Calculated properties

W2Se3S, 2D form, +2.4% in-plane biaxial strain | HSE06@PBE (remark: doubtful) | electron affinity χ 3.50 eV
boron antimonide, 2D form | RPBE | electron affinity χ 4.09 eV
MoW3Se6Te2, sheet | PBE0@PBE (remark: doubtful) | electron affinity χ 2.80 eV
Cd2ZnCl6, sheet, on the lattice of Mg2ZnCl6 | DFT (PBE) | electron affinity χ 3.68 eV
Hf2SnS6, sheet | HSEsol | electron affinity χ 5.34 eV
GaSe, sheet | DFT (r2SCAN) | electron affinity χ 3.58 eV
stannous sulfide, 2D form | PBE+SOC | electron affinity χ 3.20 eV
Hf4S5Se3, 2D form | DFT (PBE) | electron affinity χ 5.10 eV
MoWS4, 2D form, same cell size and shape as WMoSe4 | PBE0@PBE | electron affinity χ 4.14 eV
diantimony tritelluride, 2D form, +2% in-plane uniaxial strain perpendicular to the shortest lattice vector | HSE06@PBE | electron affinity χ 3.82 eV
BiSbGa2Te6, sheet, +1.5% biaxial strain in its plane | HSE06@PBE (remark: doubtful) | electron affinity χ 4.46 eV
GaCuBr4, 2D form | optB88-vdW | electron affinity χ 5.17 eV